PBE predicts that trigonal Al6P5As (space group P3m1, No. 156) (pressure: 1 GPa) has an average electron effective mass of 0.33 m_0.